First-principles data

With DFT-HSE06, we obtain for a (10-11) slab of intermetallic AgCu8 [R-3] (7.6 Å film) (remark: doubtful: it includes the strain energy of another functional's geometry) a surface energy of 1.52 J/m2. With r2SCAN+rVV10, we obtain for the (110) surface of CaAg2TeSe4 [Imma] (5.7 Å film) (remark: doubtful: it includes the strain energy of another functional's geometry) a surface energy of 0.35 J/m2. With SG4, we obtain for the (001) surface of TiCuSb [I4/mmm] (13.4 Å film) (remark: doubtful: it includes the strain energy of another functional's geometry) a surface energy of 1.01 J/m2. Calculations on a (100) slab of intermetallic Au4Cu4In [I4/m] (8.0 Å film) with DFT-r2SCAN yield a surface energy of 0.92 J/m2. With DFT-r2SCAN, we obtain for a (11-20) slab of magnesium yttrium copper phosphide (MgYCuP2) [P3m1] (16.0 Å film) a surface energy of 1.14 J/m2. Calculations on a (010) slab of yttrium nickel boride (Y2Ni3B6) [Cmmm] (4.3 Å film) with MS-PBEl (remark: doubtful: it includes the strain energy of another functional's geometry) yield a surface energy of 2.89 J/m2. Calculations on a (010) slab of cesium barium cadmium telluride (Cs2BaCd2Te4) [C2/m] (9.4 Å film) with DFT-PBEsol yield a surface energy of 0.37 J/m2. With EAM (force field), we obtain for a (110) slab of intermetallic TiTaW2 [F-43m] (6.7 Å film) a surface energy of 2.08 J/m2. With r2SCAN+rVV10, we obtain for the (100) surface of BeZn3S4 [I-42m] (13.1 Å film) a surface energy of 1.64 J/m2. Calculations on a (001) slab of lacunar spinel V4GaSe8 [F-43m] (15.1 Å film) with DFT-HSE06 (remark: doubtful: it includes the strain energy of another functional's geometry) yield a surface energy of 0.05 J/m2. With optB86b-vdW, we obtain for the (10-10) surface of VCu2 [P6/mmm] (7.2 Å film) (remark: doubtful: it includes the strain energy of another functional's geometry) a surface energy of 2.53 J/m2. With r2SCAN+D3(BJ)-ATM, we obtain for the (010) surface of Au6In3Sb2 [P21/c] (11.3 Å film) a surface energy of 0.65 J/m2.